CaMg3Te8 [R-3] by SevenNet-0 (machine-learned potential) -> ΔE$_{f}$ -0.7 eV per atom
orthorhombic ordered In$_{0.75}$Ga$_{0.25}$P$_{0.5}$Sb$_{0.5}$ [Fmm2] by PET-MAD-S 1.6 (machine-learned potential) -> ΔE$_{f}$ -0.3 eV per atom
monoclinic SbTaSe$_{4}$ [Cm], sheet, 1L nanosheet by r2SCAN (remark: doubtful: it includes the strain energy of another functional's geometry) -> ΔE$_{f}$ -0.4 eV per atom
trigonal Pb$_{3}$S$_{2}$Se [P$\bar{3}$m1] by rev-vdW-DF2 (remark: doubtful: it includes the strain energy of another functional's geometry) -> ΔE$_{f}$ -0.6 eV per atom
TaW3S8 [P-6m2] by rSCAN (remark: doubtful: it includes the strain energy of another functional's geometry) -> ΔE$_{f}$ -1.0 eV per atom
rhombohedral Na$_{3}$SbSeS$_{3}$ [R3m] by PET-OMat-S (machine-learned potential) -> ΔE$_{f}$ -0.8 eV per atom
Pd4AsP3Br4 [P1] by PBE -> ΔE$_{f}$ -0.2 eV per atom
Al6As2PSb3 [P31m] by PBE -> ΔE$_{f}$ -0.3 eV per atom